## KGeP (R3m, no. 160)
r2SCAN results
density: 3.132 g/cm³
mean distance to the nearest neighbour: 2.718 Å
lattice constant a: 3.734 Å
lattice constant c: 18.80 Å
mean distance from the K site to its 14 nearest neighbours: 3.565 Å

## Pd₁₂In₃Sn (P4/mmm, no. 123)
r2SCAN results
volume: 16.0 Å³/atom

## C₁₂H₁₄N₄O₆Hg (P1̄, no. 2), constrained to the C₁₂H₁₄N₄O₆Zn lattice
r²SCAN+D3(BJ) results
electron effective mass: 1.78 m_e

## ZrAl₆ (C2/m, no. 12)
PBEsol results
density: 3.468 g/cm³
mean distance to the nearest neighbour: 2.817 Å
lattice constant a: 9.887 Å
lattice constant b: 2.873 Å
lattice constant c: 8.650 Å
β of the conventional cell: 99.47 °